## La2Ir4GaSn3 (P-4m2)
SevenNet-0 (machine-learned potential) results
polycrystalline shear modulus in the Voigt-Reuss-Hill approximation: 13.40 GPa
isotropic Young's modulus in the Voigt–Reuss–Hill (VRH) scheme: 38.75 GPa
single-crystal elastic constant C11: 137.7 GPa
single-crystal elastic constant C12: 95.63 GPa
single-crystal elastic constant C13: 122.3 GPa
single-crystal elastic constant C33: 155.6 GPa

## Fe3GaSn2 (P6/mmm)
MACE-MPA-0 (machine-learned potential) results
remark: not the ground state
polycrystalline shear modulus in the Voigt-Reuss-Hill approximation: 55.90 GPa
isotropic Young's modulus in the Voigt–Reuss–Hill (VRH) scheme: 142.7 GPa
single-crystal elastic constant C11: 183.1 GPa
single-crystal elastic constant C12: 85.82 GPa
single-crystal elastic constant C13: 47.02 GPa
single-crystal elastic constant C33: 232.0 GPa

## Mg2Cu (Fm-3m)
CHGNet 0.3.0 (machine-learned potential) results
polycrystalline shear modulus in the Voigt-Reuss-Hill approximation: 11.74 GPa
isotropic Young's modulus in the Voigt–Reuss–Hill (VRH) scheme: 32.12 GPa
single-crystal elastic constant C11: 64.10 GPa
single-crystal elastic constant C12: 28.89 GPa
single-crystal elastic constant C44: 8.90 GPa
Voigt-Reuss-Hill Poisson ratio ν_VRH: 0.368

## Cd2Hf7O16 (R-3)
SevenNet-0 (machine-learned potential) results
polycrystalline shear modulus in the Voigt-Reuss-Hill approximation: 66.09 GPa
isotropic Young's modulus in the Voigt–Reuss–Hill (VRH) scheme: 176.4 GPa
single-crystal elastic constant C11: 267.6 GPa
single-crystal elastic constant C12: 133.4 GPa
single-crystal elastic constant C13: 129.1 GPa
single-crystal elastic constant C33: 280.4 GPa

## Rb2FeSe2O6 (R-3m), same cell size and shape as K2FeSe2O6
MACE-MPA-0 (machine-learned potential) results
polycrystalline shear modulus in the Voigt-Reuss-Hill approximation: 23.05 GPa
isotropic Young's modulus in the Voigt–Reuss–Hill (VRH) scheme: 61.56 GPa
single-crystal elastic constant C11: 105.4 GPa
single-crystal elastic constant C12: 57.52 GPa
single-crystal elastic constant C13: 33.74 GPa
single-crystal elastic constant C33: 102.6 GPa

## TiMnPtAl (F-43m)
PET-OMat-S (machine-learned potential) results
polycrystalline shear modulus in the Voigt-Reuss-Hill approximation: 104.1 GPa
isotropic Young's modulus in the Voigt–Reuss–Hill (VRH) scheme: 264.3 GPa
single-crystal elastic constant C11: 322.4 GPa
single-crystal elastic constant C12: 125.0 GPa
single-crystal elastic constant C44: 108.0 GPa
Voigt-Reuss-Hill Poisson ratio ν_VRH: 0.269

## LaIrGaSi (Cmcm)
MACE-MPA-0 (machine-learned potential) results
polycrystalline shear modulus in the Voigt-Reuss-Hill approximation: 25.29 GPa
isotropic Young's modulus in the Voigt–Reuss–Hill (VRH) scheme: 69.05 GPa
Voigt-Reuss-Hill Poisson ratio ν_VRH: 0.365
longitudinal acoustic velocity (polycrystalline average): 3.719 km s⁻¹
isotropic aggregate VS: 1.714 km s⁻¹
elastic Debye temperature θD: 209.4 K

## Cu3POSe3 (Cm)
SevenNet-0 (machine-learned potential) results
polycrystalline shear modulus in the Voigt-Reuss-Hill approximation: 13.15 GPa
isotropic Young's modulus in the Voigt–Reuss–Hill (VRH) scheme: 35.42 GPa
Voigt-Reuss-Hill Poisson ratio ν_VRH: 0.346
longitudinal acoustic velocity (polycrystalline average): 3.260 km s⁻¹
isotropic aggregate VS: 1.581 km s⁻¹
elastic Debye temperature θD: 199.2 K

## TaWNiAl (F-43m)
PET-OMat-S (machine-learned potential) results
polycrystalline shear modulus in the Voigt-Reuss-Hill approximation: 57.33 GPa
isotropic Young's modulus in the Voigt–Reuss–Hill (VRH) scheme: 155.9 GPa
single-crystal elastic constant C11: 232.8 GPa
single-crystal elastic constant C12: 161.4 GPa
single-crystal elastic constant C44: 78.79 GPa
Voigt-Reuss-Hill Poisson ratio ν_VRH: 0.360

## 1T-Lu2CCl2
rVV10 results
polycrystalline shear modulus in the Voigt-Reuss-Hill approximation: 26.43 GPa
isotropic Young's modulus in the Voigt–Reuss–Hill (VRH) scheme: 66.57 GPa
single-crystal elastic constant C11: 152.0 GPa
single-crystal elastic constant C12: 36.00 GPa
single-crystal elastic constant C13: 13.54 GPa

## Ta2NbGe2 (P4/mbm)
MACE-MPA-0 (machine-learned potential) results
polycrystalline shear modulus in the Voigt-Reuss-Hill approximation: 97.05 GPa
isotropic Young's modulus in the Voigt–Reuss–Hill (VRH) scheme: 245.9 GPa
single-crystal elastic constant C11: 289.0 GPa
single-crystal elastic constant C12: 108.2 GPa
single-crystal elastic constant C13: 129.1 GPa
single-crystal elastic constant C33: 269.7 GPa

## copper(I) tetrathiophosphate (P-43m)
vdW-DF-cx results
polycrystalline shear modulus in the Voigt-Reuss-Hill approximation: 28.34 GPa
isotropic Young's modulus in the Voigt–Reuss–Hill (VRH) scheme: 76.45 GPa
single-crystal elastic constant C11: 107.1 GPa
single-crystal elastic constant C12: 72.91 GPa
single-crystal elastic constant C44: 39.77 GPa
Voigt-Reuss-Hill Poisson ratio ν_VRH: 0.349

## Ca3Mg6BiSb2As3 (P31m)
PET-MAD-S 1.6 (machine-learned potential) results
polycrystalline shear modulus in the Voigt-Reuss-Hill approximation: 30.03 GPa
isotropic Young's modulus in the Voigt–Reuss–Hill (VRH) scheme: 73.43 GPa
single-crystal elastic constant C11: 85.75 GPa
single-crystal elastic constant C12: 31.29 GPa
single-crystal elastic constant C13: 22.27 GPa
single-crystal elastic constant C33: 76.02 GPa

## tellurium (P41)
rev-vdW-DF2 results
polycrystalline shear modulus in the Voigt-Reuss-Hill approximation: 16.46 GPa
isotropic Young's modulus in the Voigt–Reuss–Hill (VRH) scheme: 37.85 GPa
Voigt-Reuss-Hill Poisson ratio ν_VRH: 0.149
observed: Te (P3121): Young's modulus 39 GPa; Te (hexagonal, P3121): Poisson's ratio 0.33; Te (trigonal, P3121): shear modulus 16 GPa

## Be2Cl3I (Cm)
MACE-MPA-0+D3(BJ) (machine-learned potential) results
polycrystalline shear modulus in the Voigt-Reuss-Hill approximation: 4.04 GPa
isotropic Young's modulus in the Voigt–Reuss–Hill (VRH) scheme: 10.60 GPa
Voigt-Reuss-Hill Poisson ratio ν_VRH: 0.311

## ordered Si0.5Ge0.5 (Pmma)
PET-MAD-S 1.6 (machine-learned potential) results
polycrystalline shear modulus in the Voigt-Reuss-Hill approximation: 47.93 GPa
isotropic Young's modulus in the Voigt–Reuss–Hill (VRH) scheme: 119.3 GPa
Voigt-Reuss-Hill Poisson ratio ν_VRH: 0.244
Vickers hardness (empirical model): 7.237 GPa
longitudinal acoustic velocity (polycrystalline average): 6.019 km s⁻¹
isotropic aggregate VS: 3.502 km s⁻¹